DFT results

Within HSE06+D3(BJ), Ti₂WMoS₂Se₆ (Pmm2, #25) (under biaxial strain of +1% in the (010) plane) is found to have a calculated band gap of 0.00 eV.
Within LDA, IrCu₂Zn (I4/mmm, #139) is found to have a density of states within about 0.2 eV of the Fermi level of 0.602 states/eV per atom and a mean Fermi velocity of 3.997 10⁵ m/s.
Nb₃Ti₃Ge₂Si (P6̄2m, #189) was studied in PET-OMat-S (machine-learned potential) (remark: without LO-TO splitting), where its highest zone-center phonon equals 462 cm⁻¹.
Cu₂SbTe (P6̄m2, #187) was studied in WC, where its density of states within about 0.2 eV of the Fermi level equals 0.450 states/eV per atom.
Pb₅Ge₂Si₃ (Imm2, #44) was studied in HSE06 (remark: doubtful: it includes the strain energy of another functional's geometry), where its formation energy equals 0.34 eV per atom.
ZrTe₂ (R3̄m, #166) (under biaxial strain of -1% in the (0001) plane) was studied in r2SCAN+D3(BJ), where its strain normal to the (0001) plane equals 0.457 %.
Cs₂KRbAu₄Se₄ (Imm2, #44) was studied in r²SCAN, where its longest distance from Se to its first shell of neighbours equals 2.442 Å.
InGaAl₄P₂As₄ (Cm, #8) (using the InGaAl₄P₂Sb₄ cell parameters) was studied in HSE06, where its calculated smallest direct gap equals 1.234 eV.